Calculated properties

Crystal	Space group	System	Functional	Remark	Result
CeOS	F-43m	-	DFT-PBE	doubtful: the cell is unstable against strain in DFT	C11 148.8 GPa; C12 53.19 GPa; C44 -288.9 GPa
ZrSi4C5	R3m	-	PET-OMat-S (machine-learned potential)	-	C11 363.1 GPa; C12 111.8 GPa; C13 62.73 GPa; C33 441.9 GPa; C44 -282.6 GPa
1T-SnSSe	-	-	PBE+D3(BJ)	doubtful	C11 114.5 GPa
PdS2	Pa-3	on the lattice of PdSe2	MACE-MPA-0 (machine-learned potential)	-	C11 8.99 GPa; C12 54.46 GPa; C44 27.08 GPa
KMoAsCl2	P-6m2	-	PET-OMat-S (machine-learned potential)	-	C11 62.32 GPa; C12 61.89 GPa; C13 19.02 GPa; C33 72.64 GPa; C44 16.87 GPa
CaNb2O6	Fm-3m	-	DFT-PBE	doubtful	C11 417.6 GPa; hole effective mass (harmonic mean over directions) 1.513 m_0
InGe	Pm-3m	-	DFT-PBE	doubtful: the cell is unstable against strain in DFT	C11 43.70 GPa; C12 52.41 GPa; C44 10.82 GPa
omega-Ta	-	-	PET-MAD-S 1.6 (machine-learned potential)	-	C11 284.7 GPa; C12 126.8 GPa; C13 103.5 GPa; C33 390.7 GPa; C44 -7.11 GPa
GeCO4	F-43m	-	DFT-PBE	-	C11 171.1 GPa; C12 143.1 GPa
BaCaF2Cl2	R-3m	-	PET-MAD-S 1.6 (machine-learned potential)	-	C11 39.91 GPa; C12 37.70 GPa; C13 27.14 GPa; C33 29.47 GPa; C44 13.66 GPa
PdInSi	I4mm	-	PET-OMat-S (machine-learned potential)	-	C11 73.24 GPa; C12 74.66 GPa; C13 68.27 GPa; C33 85.39 GPa; C44 -19.33 GPa
ScS	Fm-3m	in the LaS lattice	PET-OMat-S (machine-learned potential)	-	C11 7.01 GPa; C12 11.77 GPa; C44 20.53 GPa
Sc2BN3	P-3m1	-	DFT (LDA)	doubtful: the cell is unstable against strain in DFT	C11 180.2 GPa; C12 438.7 GPa; C13 136.0 GPa; C33 502.6 GPa; C44 -26.26 GPa
HfZr2SiO8	I-4	-	DFT-PBE	doubtful: the cell is unstable against strain in DFT	C11 325.7 GPa; C12 238.1 GPa; C13 119.1 GPa; C33 317.0 GPa; C44 -11.01 GPa
ordered Hf0.5Ti0.5S2	P-4m2	-	MACE-MPA-0 (machine-learned potential)	-	C11 119.2 GPa; C12 118.4 GPa; C13 56.97 GPa; C33 112.3 GPa; C44 -174.7 GPa
TiSi2	Fm-3m	-	vdW-DF-cx	doubtful: the cell is unstable against strain in DFT	C11 1.76 GPa; C12 133.0 GPa; C44 -37.67 GPa
Fe2CoSi	P4/mmm	-	DFT-PBE	doubtful: the cell is unstable against strain in DFT	C11 219.4 GPa; C12 243.4 GPa; C13 147.6 GPa; C33 322.6 GPa; C44 79.36 GPa
La2PtSnO6	R-3	-	SevenNet-0 (machine-learned potential)	-	C11 -436.9 GPa; C12 774.9 GPa; C13 80.89 GPa; C33 119.7 GPa; C44 -823.5 GPa
ScHgGe	F-43m	-	DFT-PBE	doubtful: the cell is unstable against strain in DFT	C11 44.88 GPa; C12 71.42 GPa; C44 -2.69 GPa
PbZnSSe	R3m	-	PET-MAD-S 1.6 (machine-learned potential)	-	C11 64.29 GPa; C12 31.17 GPa; C13 25.62 GPa; C33 66.71 GPa; C44 -10.64 GPa
bct Sn	I4/mmm	-	PET-OMAD-S (machine-learned potential)	-	C11 48.72 GPa; C12 54.86 GPa; C13 51.86 GPa; C33 78.21 GPa; C44 11.97 GPa
MnGa2Al	Fm-3m	-	PET-OMat-S (machine-learned potential)	not the ground state	C11 -23.56 GPa; C12 78.27 GPa; C44 -12.30 GPa
Al6NAs5	P3m1	-	DFT (LDA)	doubtful: the cell is unstable against strain in DFT	C11 -15.94 GPa; C12 206.6 GPa; C13 48.82 GPa; C33 153.6 GPa; C44 18.46 GPa
TiO2	P4_2/nmc	-	DFT-PBE	doubtful: the cell is unstable against strain in DFT	C11 204.2 GPa; C12 356.0 GPa; C13 55.38 GPa; C33 117.1 GPa; C44 -136.1 GPa
InAgOTe	P3m1	-	MACE-MPA-0 (machine-learned potential)	doubtful: it relaxed to a cell whose proportions differ from the given one's by over 8%	C11 44.01 GPa; C12 41.43 GPa; C13 44.16 GPa; C33 98.87 GPa; C44 2.75 GPa
SbGaPAs	P3m1	-	PET-OMat-S (machine-learned potential)	-	C11 93.01 GPa; C12 29.18 GPa; C13 4.85 GPa; C33 17.10 GPa; C44 -5.03 GPa
Li2CuNbO4	P-6m2	-	MACE-MPA-0 (machine-learned potential)	-	C11 131.4 GPa; C12 194.1 GPa; C13 37.74 GPa; C33 49.89 GPa; C44 27.78 GPa
Cr3TlTe3	P6_3/m	-	SevenNet-l3i5 (machine-learned potential)	-	C11 12.36 GPa; C12 24.06 GPa; C13 7.55 GPa; C33 70.13 GPa; C44 1.19 GPa
HfMoCN	R3m	-	PET-OMat-S (machine-learned potential)	-	C11 295.1 GPa; C12 184.7 GPa; C13 107.0 GPa; C33 253.8 GPa; C44 -126.1 GPa
La4InSnPb4	P4/m	-	SevenNet-0 (machine-learned potential)	doubtful: the cell is unstable against strain in DFT	C11 1.59 GPa; C12 96.91 GPa; C13 45.78 GPa; C33 71.92 GPa; C44 17.60 GPa
GaN	P6_3/mmc	-	rev-vdW-DF2	-	C11 335.6 GPa; C12 213.6 GPa; C13 0.53 GPa; C33 18.47 GPa; C44 -2.41 GPa
TbIn2Ga	Fm-3m	-	MACE-MPA-0 (machine-learned potential)	-	C11 11.92 GPa; C12 52.30 GPa; C44 -4.28 GPa